crystal & space group & system & theory & remark & result \\
\hline
Y$_{2}$Sc$_{2}$InN$_{5}$ (100) surface & C2/m, monoclinic & 9.6 Å thick film & PBE & - & surface energy per unit area 2.58 J/m2 \\
Ni (001) surface & - & 5.3 Å thick film & PBE & - & spin polarization near the Fermi level -79.51 %; maximum atom-resolved spin moment 0.783 Bohr magnetons \\
KBe$_{2}$BO$_{3}$F$_{2}$ & R32, rhombohedral & neutral K vacancy defect (Vac$_{K}$), relative to the pure elements, supercell of 36 atoms & MACE-MPA-0+D3(BJ) (machine-learned potential) & - & defect formation enthalpy ΔH$_{f}$ 4.92 eV \\
Fe2Ni3 & C2/m & (100) surface, 10.6 Å film & LDA & - & surface energy per unit area 3.02 J/m2 \\
Co4Cu3Ag & P-6m2 & - & LDA & - & mass density 9.889 g cm⁻³; mean nearest-neighbour distance 2.444 Å; unit-cell edge length a 4.971 Å; lattice parameter c 4.192 Å; Ag–neighbour distance averaged over the 12 closest atoms 2.530 Å; Cu–neighbour distance averaged over the 12 closest atoms 2.508 Å \\
NaSrAs & P-62m & (10-10) surface, 20.2 Å film & PBEsol & - & mean nearest-neighbour distance 3.014 Å; distance between the top and bottom atomic planes of the slab 18.85 Å; shortest interatomic contact 2.878 Å \\
InAl$_{5}$N$_{6}$ & R3, rhombohedral & neutral Al vacancy defect (Vac$_{Al}$) (site 2 of 3), cell size N$_{atoms}$ = 24 & AM05 & doubtful & total spin magnetic moment of the cell 0.444 Bohr magnetons; maximum atom-resolved spin moment 0.100 Bohr magnetons \\
TaWSe2Te2 & P-6m2 & Nb substituting for W, 1 in 4 & rev-vdW-DF2 & doubtful & density of states within about 0.4 eV of the Fermi energy 0.518 states/eV per atom \\
monoclinic ordered In$_{0.5}$Ga$_{0.5}$AlO$_{3}$ & Cm, No. 8 & tin-for-indium substitution, site fraction 1/4 & r²SCAN+rVV10 & doubtful: it includes the strain energy of another functional's geometry & energy of substitution 1.93 eV \\
KI & Immm, orthorhombic & S dopant on an I site (S$_{I}$), biaxial ε$_{∥}$ = -2.25% on (110), doping level 1/16 & r²SCAN0 & - & calculated energy gap between occupied and unoccupied states 3.146 eV; total spin magnetic moment of the cell 1 Bohr magnetons; maximum atom-resolved spin moment 0.514 Bohr magnetons \\
SnSiS$_{2}$Se$_{2}$ & Pm, monoclinic & two-dimensional (2D) nanosheet, 1L & PBE+D3(BJ) & doubtful & CBM depth below vacuum 5.47 eV \\
RuIr (0001) surface & P$\bar{3}$m1, trigonal & 8.6 Å thick film & r2SCAN & - & WF 5.45 eV \\
GeSb$_{2}$SeTe$_{3}$ & R3m, rhombohedral & two-dimensional (2D) nanosheet, thickness of 2 layers & rev-vdW-DF2 & - & mean nearest-neighbour distance 2.935 Å; thickness d from the bottommost to the topmost atom 24.68 Å; mean interlayer distance 13.69 Å \\
MgZnTe$_{2}$ & P3m1, trigonal & - & PBEsol & - & volume per atom 30.6 Å³ per atom \\
In6AsSb5 & P3m1 & neutral In vacancy (site 1 of 6), 36-atom cell & r2SCAN & doubtful: the moment doesn't fit the electron count, so bands are partly filled on this k-mesh & total spin magnetic moment of the cell 1.222 Bohr magnetons; maximum atom-resolved spin moment 0.120 Bohr magnetons \\
HfOS & P213 & (001) surface, 11.3 Å film & HSE06@PBE & - & calculated bandgap 3.31 eV \\
pyrite-type ZnSe$_{2}$ (110) surface & - & 6.6 Å thick film & HSE06@PBE & - & CBM depth below vacuum 3.93 eV \\
anti-K2NiF4-type Ca$_{4}$Sb$_{2}$O & - & neutral O vacancy defect (Vac$_{O}$), cell size N$_{atoms}$ = 35 & HSE06+D3(BJ) & doubtful & calculated widest band gap in the vicinity of the Fermi level 0.855 eV \\
Ti$_{2}$AuCu & P4mm, tetragonal & - & PBEsol & - & density of states within about 0.4 eV of the Fermi energy 0.588 states/eV per atom \\
NiAs-type PtBi & - & neutral Pt vacancy defect (Vac$_{Pt}$), cell size N$_{atoms}$ = 48 & PBEsol & doubtful & density of states within about 0.4 eV of the Fermi energy 0.566 states/eV per atom \\
HfNbCN & R3m & neutral Nb vacancy, 28-atom cell & PBEsol & - & average nearest-neighbor outward relaxation at the defect site 0.071 Å; largest atomic shift in the host crystal 0.118 Å \\
Nb$_{2}$SSe$_{3}$ & P$\bar{6}$m2, hexagonal & neutral S on the Se site (S$_{Se}$) (site 1 of 3), relative to the pure elements, supercell of 36 atoms & PBE+D3(BJ) & - & defect formation enthalpy ΔH$_{f}$ -0.46 eV \\
Ru2IrNiSi8 & P2/m & - & LDA & doubtful: it includes the strain energy of another functional's geometry & E$_{form}$ -0.41 eV per atom \\
tetragonal WSi2 & I4/mmm & (110) surface, 9.1 Å film & PBEsol & doubtful: it includes the strain energy of another functional's geometry & surface energy per unit area 2.53 J/m2 \\